Relaxed structures from a DFT study of these cases:
- HfCl4 adsorbed on a full inhibitor layer of imidazole (bound by imidazole → C3H3N2* + ½ H2; 4.4 per nm²) on bare Ru(0001)
- the reaction [C3H3N2]* + HfCl4 → Cl* + [C3H3N2]HfCl3* at a full inhibitor layer of imidazole (bound by imidazole → C3H3N2* + ½ H2; 4.4 per nm²) on bare Ru(0001)
- the reaction HfCl4 → HfCl3* + Cl* at a full inhibitor layer of imidazole (bound by imidazole → C3H3N2* + ½ H2; 4.4 per nm²) on bare Ru(0001)
- HfCl4 adsorbed on a full inhibitor layer of imidazole (bound by imidazole → C3H3N2* + ½ H2; 4.4 per nm²), less one molecule per cell, on bare Ru(0001)

They can include metastable forms and reference structures, such as a clean host or a free molecule. Learned potentials proposed many of the starting structures, and made any amorphous part.

A slab (C18Cl4H18HfN12Ru100), relaxed in r2SCAN+rVV10 with the first 50 atoms held:
153
Lattice="13.485 0 0 -6.7425 11.6784 0 0 0 25" pbc="T T F"
Ru 0 1.557 6
Ru 2.697 1.557 6
Ru 5.394 1.557 6
Ru 8.091 1.557 6
Ru 10.788 1.557 6
Ru -1.349 3.893 6
Ru 1.348 3.893 6
Ru 4.045 3.893 6
Ru 6.742 3.893 6
Ru 9.439 3.893 6
Ru -2.697 6.229 6
Ru 0 6.229 6
Ru 2.697 6.229 6
Ru 5.394 6.229 6
Ru 8.091 6.229 6
Ru -4.046 8.564 6
Ru -1.349 8.564 6
Ru 1.348 8.564 6
Ru 4.045 8.564 6
Ru 6.742 8.564 6
Ru -5.394 10.9 6
Ru -2.697 10.9 6
Ru 0 10.9 6
Ru 2.697 10.9 6
Ru 5.394 10.9 6
Ru 1.348 0.779 8.126
Ru 4.045 0.779 8.126
Ru 6.742 0.779 8.126
Ru 9.439 0.779 8.126
Ru 12.136 0.779 8.126
Ru 0 3.114 8.126
Ru 2.697 3.114 8.126
Ru 5.394 3.114 8.126
Ru 8.091 3.114 8.126
Ru 10.788 3.114 8.126
Ru -1.349 5.45 8.126
Ru 1.348 5.45 8.126
Ru 4.045 5.45 8.126
Ru 6.742 5.45 8.126
Ru 9.439 5.45 8.126
Ru -2.697 7.786 8.126
Ru 0 7.786 8.126
Ru 2.697 7.786 8.126
Ru 5.394 7.786 8.126
Ru 8.091 7.786 8.126
Ru -4.046 10.121 8.126
Ru -1.349 10.121 8.126
Ru 1.348 10.121 8.126
Ru 4.045 10.121 8.126
Ru 6.742 10.121 8.126
Ru 2.688 1.552 10.233
Ru 5.397 1.561 10.245
Ru 10.781 1.553 10.25
Ru 1.339 3.888 10.234
Ru 9.446 3.885 10.241
Ru 2.709 6.226 10.244
Ru 1.353 8.572 10.242
Ru 6.749 8.564 10.231
Ru -2.692 10.889 10.249
Ru 0 1.559 10.264
Ru 8.092 1.557 10.256
Ru -1.339 3.882 10.277
Ru 4.051 3.899 10.252
Ru 6.747 3.889 10.255
Ru -2.692 6.231 10.257
Ru 0.003 6.217 10.263
Ru 5.387 6.229 10.281
Ru 8.088 6.227 10.252
Ru -4.044 8.567 10.262
Ru -1.359 8.568 10.258
Ru 4.042 8.567 10.263
Ru -5.385 10.9 10.253
Ru -0.003 10.9 10.258
Ru 2.695 10.902 10.268
Ru 5.393 10.895 10.261
Ru 9.415 5.452 12.245
Ru 1.332 0.767 12.273
Ru 4.03 0.806 12.293
Ru 6.779 0.774 12.274
Ru 9.421 0.771 12.29
Ru 12.132 0.768 12.286
Ru 2.703 3.086 12.279
Ru 5.411 3.094 12.319
Ru 10.792 3.052 12.309
Ru -1.369 5.438 12.297
Ru 1.347 5.425 12.31
Ru 4.014 5.474 12.302
Ru 6.754 5.468 12.318
Ru -2.697 7.726 12.346
Ru 0.003 7.797 12.258
Ru 2.687 7.791 12.292
Ru 5.408 7.795 12.342
Ru 8.099 7.766 12.28
Ru -4.021 10.125 12.345
Ru -1.358 10.106 12.318
Ru 1.345 10.126 12.33
Ru 4.053 10.119 12.333
Ru 6.793 10.122 12.307
Ru 0.003 3.127 12.367
Ru 8.082 3.117 12.376
H 1.486 7.41 13.939
H 10.524 5.031 14.175
N -2.119 7.021 14.306
N 1.384 9.562 14.312
N 3.799 0.593 14.424
C 1.519 2.698 14.429
N 5.85 3.153 14.441
C 2.743 3.413 14.41
C 5.733 4.516 14.394
N 2.45 4.78 14.38
C 1.087 4.875 14.413
C 6.363 8.496 14.439
N 4.385 9.65 14.429
N 6.684 9.859 14.421
N -1.799 10.27 14.418
C 5.456 10.48 14.38
C -1.737 11.632 14.355
C 7.249 2.936 14.484
N 0.447 3.591 14.532
C 7.89 4.201 14.484
N 6.91 5.21 14.455
C 4.952 8.35 14.466
C -3.186 9.998 14.483
C -3.875 11.224 14.475
H 5.93 0.487 14.57
H 4.793 5.011 14.622
C -2.172 5.674 14.556
C 1.739 8.267 14.606
H 5.364 11.537 14.622
Cl 10.775 2.436 14.698
H 1.386 1.68 14.758
H 3.69 3.042 14.771
H 7.095 7.757 14.751
H -4.891 11.375 14.82
H 7.639 2.035 14.938
H 8.855 4.417 14.914
H 0.642 5.735 14.894
H 4.381 7.551 14.922
H -3.531 9.061 14.892
C -1.352 7.536 15.312
H -1.072 8.577 15.34
C 1.501 10.221 15.487
H 1.353 11.287 15.566
N -1.521 5.341 15.702
N 2.031 8.067 15.89
C -1.016 6.513 16.173
Hf -0.932 3.279 16.417
C 1.89 9.294 16.448
Cl -0.239 1.004 16.616
H -0.399 6.555 17.056
H 2.079 9.463 17.498
Cl 0.835 4.183 17.665
Cl 10.83 3.346 18.007

A slab (C18Cl4H18HfN12Ru100), relaxed in r2SCAN+rVV10 with the first 50 atoms held:
153
Lattice="13.485 0 0 -6.7425 11.6784 0 0 0 25" pbc="T T F"
Ru 0 1.557 6
Ru 2.697 1.557 6
Ru 5.394 1.557 6
Ru 8.091 1.557 6
Ru 10.788 1.557 6
Ru -1.349 3.893 6
Ru 1.348 3.893 6
Ru 4.045 3.893 6
Ru 6.742 3.893 6
Ru 9.439 3.893 6
Ru -2.697 6.229 6
Ru 0 6.229 6
Ru 2.697 6.229 6
Ru 5.394 6.229 6
Ru 8.091 6.229 6
Ru -4.046 8.564 6
Ru -1.349 8.564 6
Ru 1.348 8.564 6
Ru 4.045 8.564 6
Ru 6.742 8.564 6
Ru -5.394 10.9 6
Ru -2.697 10.9 6
Ru 0 10.9 6
Ru 2.697 10.9 6
Ru 5.394 10.9 6
Ru 1.348 0.779 8.126
Ru 4.045 0.779 8.126
Ru 6.742 0.779 8.126
Ru 9.439 0.779 8.126
Ru 12.136 0.779 8.126
Ru 0 3.114 8.126
Ru 2.697 3.114 8.126
Ru 5.394 3.114 8.126
Ru 8.091 3.114 8.126
Ru 10.788 3.114 8.126
Ru -1.349 5.45 8.126
Ru 1.348 5.45 8.126
Ru 4.045 5.45 8.126
Ru 6.742 5.45 8.126
Ru 9.439 5.45 8.126
Ru -2.697 7.786 8.126
Ru 0 7.786 8.126
Ru 2.697 7.786 8.126
Ru 5.394 7.786 8.126
Ru 8.091 7.786 8.126
Ru -4.046 10.121 8.126
Ru -1.349 10.121 8.126
Ru 1.348 10.121 8.126
Ru 4.045 10.121 8.126
Ru 6.742 10.121 8.126
Ru 2.688 1.552 10.234
Ru 5.397 1.561 10.245
Ru 10.781 1.553 10.25
Ru 1.338 3.888 10.233
Ru 9.445 3.884 10.242
Ru 2.709 6.226 10.244
Ru 1.353 8.573 10.241
Ru 6.749 8.563 10.231
Ru -2.692 10.889 10.25
Ru 0 1.56 10.264
Ru 8.092 1.557 10.256
Ru -1.34 3.883 10.278
Ru 4.051 3.9 10.251
Ru 6.748 3.889 10.256
Ru -2.691 6.231 10.258
Ru 0.002 6.218 10.263
Ru 5.387 6.23 10.282
Ru 8.087 6.227 10.253
Ru -4.044 8.567 10.261
Ru -1.359 8.568 10.258
Ru 4.042 8.568 10.262
Ru -5.386 10.901 10.253
Ru -0.004 10.9 10.258
Ru 2.694 10.903 10.268
Ru 5.393 10.895 10.26
Ru 9.416 5.451 12.245
Ru 1.33 0.768 12.274
Ru 4.029 0.805 12.293
Ru 6.778 0.774 12.273
Ru 9.422 0.771 12.29
Ru 12.131 0.767 12.286
Ru 2.701 3.086 12.281
Ru 5.408 3.094 12.317
Ru 10.791 3.051 12.308
Ru -1.371 5.438 12.299
Ru 1.345 5.427 12.307
Ru 4.012 5.474 12.302
Ru 6.755 5.467 12.32
Ru -2.697 7.728 12.346
Ru 0.003 7.797 12.258
Ru 2.687 7.79 12.289
Ru 5.409 7.795 12.346
Ru 8.099 7.767 12.279
Ru -4.022 10.125 12.345
Ru -1.36 10.107 12.319
Ru 1.343 10.124 12.33
Ru 4.051 10.12 12.333
Ru 6.791 10.121 12.307
Ru 0.002 3.128 12.364
Ru 8.082 3.119 12.38
H 1.508 7.417 13.956
H 10.497 5.045 14.182
N -2.124 7.025 14.303
N 1.379 9.569 14.314
N 3.795 0.59 14.424
C 1.524 2.697 14.424
N 5.837 3.154 14.44
C 2.747 3.412 14.412
C 5.74 4.519 14.396
N 2.455 4.778 14.379
C 1.092 4.874 14.409
C 6.346 8.486 14.441
N 4.375 9.653 14.431
N 6.675 9.848 14.42
N -1.806 10.265 14.42
C 5.452 10.477 14.381
C -1.742 11.627 14.359
C 7.232 2.917 14.483
N 0.451 3.591 14.527
C 7.893 4.171 14.484
N 6.926 5.196 14.456
C -2.173 5.673 14.538
C 4.934 8.35 14.469
C -3.194 9.995 14.481
C -3.882 11.223 14.472
H 5.925 0.479 14.576
H 4.806 5.026 14.622
C 1.723 8.278 14.628
H 5.366 11.534 14.622
Cl 10.778 2.425 14.693
H 1.389 1.679 14.754
H 3.695 3.041 14.772
H 7.072 7.745 14.761
H -4.896 11.376 14.819
H 7.607 2.008 14.932
H 8.857 4.37 14.925
H 0.649 5.734 14.889
H 4.358 7.554 14.924
H -3.541 9.06 14.893
C -1.361 7.533 15.313
H -1.083 8.574 15.35
C 1.481 10.241 15.485
H 1.331 11.307 15.55
N -1.522 5.334 15.686
N 2.003 8.09 15.915
C -1.021 6.502 16.166
Hf -0.928 3.276 16.407
C 1.855 9.323 16.46
Cl -0.234 1.001 16.614
H -0.406 6.539 17.05
H 2.033 9.503 17.51
Cl 0.838 4.184 17.654
Cl 10.84 3.354 18.002
